First-principles data

With TASK, we obtain for a Si vacancy near the interface of SiO2 on 4H-SiC(11-20) (6.8 Å into the 4H-SiC from interface 2, at a site bonded to 4 C) (remark: one site in one model; the defect moves or rebonds away from this site; the same calculation in HSE06 missed its lab check) a transition level above valence band of 4H-SiC (+2/+1) of 1.08 eV, a transition level above valence band of 4H-SiC (+1/0) of 1.85 eV and a transition level above valence band of 4H-SiC (0/-1) of 0.94 eV.